Within DD-PBE0 on HSE06 geometries, an iridium substitutional on gallium in hexagonal GaN (charge 0, spin 1, about Cs symmetry, nucleus: Ga with 4 N at 1.94 to 1.96 Å, 3.22 Å from the atom with the most spin, mean of 2 alike) (remark: the isotropic part lacks core polarization) is found to have a ⁶⁹Ga isotropic hyperfine coupling of 30.1 MHz and a ⁶⁹Ga anisotropic hyperfine parameter b (A∥ = a + 2b) of 1.79 MHz. Within DD-PBE0 on HSE06 geometries, In on Ga's site next to Li on Ga's site in beta-Ga2O3 (C2/m) (charge -1, spin 1/2, on the Ga site with 4 O at a mean 1.84 Å and the Ga site with 6 O at a mean 2.00 Å, about C1 symmetry, nucleus: Ga with 6 O at 1.92 to 2.07 Å, 1.98 Å from the atom with the most spin) (remark: the isotropic part lacks core polarization) is found to have a ⁶⁹Ga isotropic hyperfine coupling of -70.8 MHz and a ⁶⁹Ga anisotropic hyperfine parameter b (A∥ = a + 2b) of -0.76 MHz.